Calculated properties

Crystal	Symmetry	System	Theory	Remark	ΔE_sub [eV]
NbWMo2Te8	Pm	Sb substituting for Te (site 7 of 8), 1 in 32	r2SCAN+D3(BJ)	-	0.7
orthorhombic HgO	-	As replacing Hg, 1 in 16	vdW-DF3-opt2	-	-0.3
Nb3Au2	I4/mmm	Ag substituting for Au, 1 in 10	rev-vdW-DF2	doubtful: it includes the strain energy of another functional's geometry	0.6
NbPdSi	Pnma, #62	Co replacing Pd, 1 in 8	PET-OMat-S (machine-learned potential)	-	0.2